r²SCAN+rVV10 predicts that the reaction O-H* + Si(nPr)(OMe)3 → O-Si(OMe)3* + C3H8 (first ligand exchange) on SiO2(101) surface (α-cristobalite) bearing 4.9 OH/nm² as single silanols (1.63 nm² surface cell) has a length of the new Si-O bond in the product of 1.62 Å.
ωB97X-D3(BJ) predicts that gaseous NiH(OH)Cl2 (remark: spin-contaminated; a species has a lower, rearranged form) has a dipole moment of 2.04 D.